Computed values

PtTi₄ (space group R3̄m); r²SCAN+SOC; volume: 16.0 Å³ per atom